According to HSE, InSnGaF6 in P3 (remark: doubtful: it includes the strain energy of another functional's geometry) has a formation energy of -2.35 eV atom⁻¹.
At the GAM level, PtPdNiSi3 in Pm (remark: doubtful: it includes the strain energy of another functional's geometry) shows a formation energy of -0.67 eV atom⁻¹.
At the PBEsol+D3 level, C8H14O6S2 in P-1 shows a formation energy of -0.55 eV atom⁻¹.
According to MACE-MPA-0 (machine-learned potential), RuAu3Al4 in P4/mmm has a formation energy of -0.38 eV atom⁻¹.
At the GGA-PBEsol level, AgCu in P21/m shows a formation energy of 0.08 eV atom⁻¹.
At the r²SCAN level, WTl2OF5 in I4mm shows a formation energy of -2.30 eV atom⁻¹.
At the LDA level, CaVAsO6 in P312 (remark: doubtful: it includes the strain energy of another functional's geometry) shows a formation energy of -2.50 eV atom⁻¹.
At the RPA@r2SCAN level, Hg2C in Fm-3m shows a formation energy of 1.52 eV atom⁻¹.
According to GGA-PBEsol, Ta12Os3Ru in I4/mmm has a formation energy of -0.26 eV atom⁻¹.
At the PET-OMat-S (machine-learned potential) level, AlWMo2Co12 in P-6m2 shows a formation energy of -0.09 eV atom⁻¹.
According to PET-OMat-S (machine-learned potential), Ag3AsSSe3 in Cm has a formation energy of -0.08 eV atom⁻¹.
According to r²SCAN, Ta2Ir5RuGe4 in I4/mmm has a formation energy of -0.28 eV atom⁻¹.